Simulation summary

formula & system & theory & remark & Al 2p3/2 XPS binding energy referred to the vacuum level of the surface before adsorption and calibrated to a single measured peak [eV] \\
\hline
hydroxylated α-Al$_2$O$_3$(0001) termination with 15.3 μ-OH/nm² & surface Al atom (bonded to 5 O; 1.3 Å below the adsorbate-free surface's top heavy atom) beside the adsorbed product of the step OH* + MeSO3H → O3SMe* + H2O, areal coverage of 0.73 per square nanometer & HSE06 ΔSCF on r²SCAN+rVV10 geometries & its lab check passed, but had no case like this; its calibration, in a metal, may not carry over; the product may have lower forms & 77.96 \\